Computed values

Crystal & Method & Remark & Decadic logarithm of the forward rate coefficient in s⁻¹ at 200 °C & Decadic logarithm of the forward rate coefficient in s⁻¹ at 300 °C & Decadic logarithm of the forward rate coefficient in s⁻¹ at 400 °C & log10 k$_b$ (s⁻¹ per site, unit coverages) at 300 °C \\
\hline
Ti(C$_2$H$_5$)Cl$_3$* → TiCl$_3$* + C$_2$H$_5$* on Al-terminated γ-TiAl(110) & harmonic transition-state theory on rev-vdW-DF2 & this method missed its lab check on barriers & 7.0 & 8.2 & 9.1 & 10.0 \\